Computed values

At the HSE06 on r2SCAN geometries level, a Zn atom (bonded to 4 O; 3.75 Å from the defect) at interstitial H (charge -1; as H on metal; nearest metals Ga at 1.7 Å, Zn at 1.7 Å, Zn at 3.4 Å, In at 3.6 Å and Zn at 3.6 Å) in amorphous InGaZnO4 with a low mass density of 4.75 g cm⁻³ (remark: such values missed their lab check; a learned potential made the glass; usually not the lowest form at this charge) shows a quadrupole coupling C_Q of ⁶⁷Zn of -28.7 MHz.